DFT results

Neutral Si on the Zr site (site 3 of 3) in ZrSiC2 (P3m1) (36-atom cell, μi = μi(pure element)) was studied in DFT-LDA (remark: doubtful: it includes the strain energy of another functional's geometry), where its E_form equals 0.23 eV.

Within r2SCAN+D3(BJ)-ATM+SOC, a neutral Th monovacancy in Th2Ga (I4/mcm) (24-site supercell, μ_Th at the Th-rich limit) (remark: doubtful: it includes the strain energy of another functional's geometry) is found to have an E_form of 3.30 eV.

A neutral Li vacancy in LiC (Immm) (32-atom cell, Li-rich) was studied in r²SCAN, where its E_form equals 4.63 eV.

Within DFT-LDA, a neutral Se monovacancy in MoVS2Se2 (P-6m2) (24-atom cell, μi = μi(pure element)) (remark: doubtful: it includes the strain energy of another functional's geometry) is found to have an E_form of 2.90 eV.

A neutral Ti monovacancy in 1T-TiSe2 (27-site supercell, μ_Ti at the Ti-rich limit) was studied in SevenNet-l3i5 (machine-learned potential) (remark: doubtful: it includes the strain energy of another functional's geometry), where its E_form equals 5.01 eV.

Within DFT-LDA, a neutral S vacancy in Al4TeSe2S (P3m1) (32-atom cell, from the pure elements) (remark: doubtful: it includes the strain energy of another functional's geometry) is found to have an E_form of 4.25 eV.

A neutral Br-on-I antisite in a sheet of La2C2IBr (24-atom cell, from the pure elements) was studied in SevenNet-0 (machine-learned potential), where its E_form equals -0.64 eV.

Within GGA-PBEsol, a neutral In vacancy (site 2 of 2) in Ni6In2BiSb (P2) (30-atom cell, from the pure elements) is found to have an E_form of 2.81 eV.

A neutral Re monovacancy in NbReSi (P31m) (27-atom cell, μi = μi(pure element)) was studied in optB88-vdW (remark: doubtful: it includes the strain energy of another functional's geometry), where its E_form equals 0.19 eV.

A neutral interstitial O atom in rock-salt MgS (Fm-3m) (32-site supercell, μ_Mg at the Mg-rich limit) was studied in revTPSS (remark: doubtful: it includes the strain energy of another functional's geometry), where its E_form equals -0.59 eV.

Within r²SCAN, neutral Si on the Ge site (3-fold site) in SnSi4C3Ge2 (P3m1) (30-atom cell, μi = μi(pure element)) is found to have an E_form of -0.21 eV.

A neutral interstitial Cu atom in AlGa3Sb4 (P-43m) (32-atom cell, μi = μi(pure element)) was studied in PET-OMAD-S (machine-learned potential), where its E_form equals 1.02 eV.